a calculation of effective masses (r²SCAN on HSE06's structure, without spin-orbit coupling) gives γ-copper(I) iodide a direction-averaged hole mass of 0.90 mₑ, an electron density-of-states effective mass of 0.19 mₑ, a lightest principal electron mass of 0.20 mₑ, a m*_e along the heaviest axis of 0.20 mₑ, a vertical energy gap from the conduction band edge to the next band up of 3.72 eV and a hole density-of-states effective mass of 2.41 mₑ. In experiments on it, the hole mass is 1.4 m_e (γ) and the electron mass is 0.3 m_e (γ, zincblende).

r²SCAN+rVV10 gives Ba1 Ga4 O7 (space group C2/c, No. 15) a calculated bandgap energy of 3.05 eV.

DFT-PBEsol gives double perovskite Ba2YSbO6 (space group Fm-3m) a volumetric mass density of 6.52 g/cc.

DFT (r2SCAN) predicts that Ir6 Os1 Rh1 (space group Fm-3m, No. 225) has a volumetric mass density of 21.27 g/cc, a formation energy with respect to competing phases of 21 meV atom⁻¹, an atomisation energy per atom of 7.04 eV/atom and a density of states at the Fermi level of 0.94 per eV per atom.

hybrid DFT (HSE06) predicts that Lu1 O1 P1 Zn1 (space group P4/nmm, No. 129) has a calculated direct gap E_g^dir of 1.97 eV.

DFT (r2SCAN) predicts that KRhO2 (space group R-3m) (remark: or more) has a m_h* along the heaviest direction of 50 mₑ.

DFT-PBEsol predicts that Be1 Si1 Ti1 (space group P63/mmc, No. 194) has an e-ph-limited resistivity at room temperature, minimised over current direction of 9.82 uOhm cm, a maximum-to-minimum directional resistivity ratio of 1.54, an electron-phonon resistivity at 77 K in the Ziman approximation of 1.02 uOhm cm, a temperature coefficient of the phonon-limited resistivity at room temperature of 0.432 % per K, a Drude scattering time τ at room temperature of 32.3 fs and a ħω_p (PBEsol) of 3.44 eV.

DFT (r2SCAN) predicts that zirconia (space group P42/nmc, No. 137) has a volumetric mass density of 6.04 g/cc and an atomisation energy per atom of 7.51 eV/atom. Experimentally, ZrO2 (P42/nmc) has a density of 6.1 g/cm³ (tetragonal). Experimentally, ZrO2 (phase not stated) has a cohesive energy of 7.7 eV per atom (heat of atomization, solid oxide).

DFT (r2SCAN) predicts that Be2 K2 S4 Te1 (space group Cmcm, No. 63) has an electronic dielectric constant of 5.20.

hybrid DFT (HSE06) gives O6 Rb1 Te2 Tl1 (space group R3m, No. 160) a calculated bandgap energy of 0.43 eV.

r²SCAN+rVV10 gives indium gallium zinc oxide (space group R3m, No. 160) a formation energy from the elements of -1.93 eV/atom.

r²SCAN+rVV10 predicts that Ag1 Ga1 Te4 Zn2 (space group I-4, No. 82) has an electron density-of-states effective mass of 0.10 mₑ, a lightest principal electron mass of 0.11 mₑ, a m*_e along the heaviest axis of 0.12 mₑ, a vertical energy gap from the conduction band edge to the next band up of 1.41 eV, a hole density-of-states effective mass of 1.08 mₑ and a minimum eigenvalue of the hole effective-mass tensor of 0.45 mₑ.

DFT (r2SCAN) gives barium digermanide (space group P-3m1, No. 164) a formation energy from the elements of -0.60 eV/atom.

a calculation of effective masses (r²SCAN on HSE06's structure, without spin-orbit coupling) predicts that As1 Ge1 P1 Zn1 (space group I212121, No. 24) has a direction-averaged hole mass of 0.36 mₑ, an electron density-of-states effective mass of 0.27 mₑ, a lightest principal electron mass of 0.19 mₑ, a m*_e along the heaviest axis of 0.20 mₑ, a vertical energy gap from the conduction band edge to the next band up of 0.42 eV and a hole density-of-states effective mass of 0.55 mₑ.

DFT (r2SCAN) predicts that Cs2 H1 N3 O1 (space group Pnma, No. 62) has a formation energy from the elements of -0.69 eV/atom.

DFT (LDA) predicts that In1 O1 Sc3 (space group Pm-3m, No. 221) has a volumetric mass density of 5.40 g/cc and a density of states at the Fermi level of 0.58 per eV per atom.

r²SCAN+rVV10 predicts that Hg1 In5 Pt6 (space group Imm2, No. 44) has a current spin polarisation (positive for majority spin) of 0.0 %, a √⟨v_F²⟩ of 8.66 10⁵ m/s, a minimum directional plasma frequency of 2.77 eV, a ρ_0λ of 18.1 10⁻¹⁶ Ω m², a resistivity–mean free path product along the most favorable axis of 7.7 10⁻¹⁶ Ω m² and a product of bulk resistivity and mean free path along the least favourable axis of 58.9 10⁻¹⁶ Ω m².

hybrid DFT (HSE06) predicts that ScGeS3 (space group R-3) has a calculated bandgap energy of 1.99 eV.

DFT (r2SCAN) gives Ag5 Br1 Te2 (space group Pnma, No. 62) a volumetric mass density of 7.48 g/cc and an atomisation energy per atom of 2.72 eV/atom.

r²SCAN+rVV10 gives As2 K1 Li1 Pd1 (space group Cmcm, No. 63) (remark: without LO-TO splitting) a highest phonon wavenumber at q = 0 (without LO–TO splitting) of 304 cm^-1.

DFT (r2SCAN) predicts that Na3Ga3S4 (space group C2/m) (remark: without LO-TO splitting) has a highest phonon wavenumber at q = 0 (without LO–TO splitting) of 360 cm^-1.

isotropic Eliashberg theory in PBEsol gives Ga1 Pt1 (space group Pnma, No. 62) a superconducting transition temperature from isotropic Eliashberg theory of 0.2 K. In experiments on Ga1 Pt1 (B20, P213), the superconducting temperature is 1.74 K.

r²SCAN+rVV10 predicts that Ba1 O5 Sr4 (space group I4/mmm, No. 139) has a calculated Kane energy at the minimum direct band gap of 0.02 eV.

DFT (r2SCAN) predicts that H3 Ti1 V1 (space group P4/nmm, No. 129) has a formation energy from the elements of -0.41 eV/atom.